DFT results

compound  functional  remark  result
a-Si₀.₂₄Te₀.₂₆Se₀.₅  r²SCAN with HSE06's shift  a learned potential made the glass; this method failed a lab check: Tauc gap, between like materials  calculated optical band gap E_g from the Tauc plot 1.27 eV
amorphous Si62Ca29Ti9 oxide  r2SCAN  a learned potential made the glass  ε_s 8.23
a-As₀.₁₅Te₀.₈₅  r²SCAN+rVV10  a learned potential made the glass  elastic modulus 17.9 GPa; mean coordination 2.37; average bond length 2.777 Å; energy of formation from the elements 0.127 eV per atom
a-Hf₀.₅Al₀.₂₁Si₀.₁₈Nb₀.₁₁O₁.₉₅  r²SCAN with HSE06's shift  a learned potential made the glass  calculated optical band gap E_g from the Tauc plot 4.43 eV; refractive index at a wavelength of 633 nm 1.950
amorphous hafnium lanthanum oxynitride (La/(Hf+La) = 0.09, N/(N+O) = 0.42)  r²SCAN+rVV10  a learned potential made the glass  density ρ 9.545 g/cm³; elastic modulus 150 GPa; mean cation coordination number 5.94; average bond length 2.169 Å; energy of formation from the elements -2.84 eV per atom
a-Zr₀.₆₂Al₀.₂Ge₀.₁₈O₁.₉  r2SCAN  a learned potential made the glass  ε_s 17.2
Mo₀.₇₆B₀.₂₄ metallic glass  r2SCAN  a learned potential made the glass  density ρ 9.189 g/cm³; mean coordination 12.1; average bond length 2.706 Å; energy of formation from the elements 0.0607 eV per atom
amorphous Al92Y8 oxynitride with 27% N  r2SCAN  a learned potential made the glass  ε_s 9.89
amorphous Al54Si46 oxide  r²SCAN with HSE06's shift  a learned potential made the glass  calculated optical band gap E_g from the Tauc plot 6.29 eV; refractive index at a wavelength of 633 nm 1.581
amorphous Zr66Ni25Ti9  r2SCAN  a learned potential made the glass  density ρ 6.800 g/cm³; mean coordination 12.4; average bond length 3.021 Å; energy of formation from the elements -0.112 eV per atom
a-Ge₀.₂₂Se₀.₄₂₉S₀.₃₅₁  a learned potential  -  density ρ 3.196 g/cm³; atomic number density 31.50 atoms/nm³; mean coordination number ⟨r⟩ 2.445
amorphous Zr57Sc35Sr8 oxide  r²SCAN+rVV10  a learned potential made the glass  density ρ 4.857 g/cm³; elastic modulus 129 GPa; mean cation coordination number 6.32; average bond length 2.165 Å; energy of formation from the elements -3.69 eV per atom
a-In₀.₆₁Ga₀.₃₂Zn₀.₀₇Ox  r²SCAN with HSE06's shift  a learned potential made the glass  refractive index at a wavelength of 633 nm 2.058
a-As₀.₂₅Sb₀.₁₄Se₀.₆₁  r²SCAN with HSE06's shift  a learned potential made the glass  refractive index at a wavelength of 1550 nm 2.916
a-Si₀.₅₂Al₀.₂₈P₀.₂O₁.₉₆  r²SCAN with HSE06's shift  a learned potential made the glass  calculated optical band gap E_g from the Tauc plot 7.18 eV; refractive index at a wavelength of 633 nm 1.478
amorphous In44Sn29Hf27 oxide  r²SCAN with HSE06's shift  a learned potential made the glass  refractive index at a wavelength of 633 nm 2.085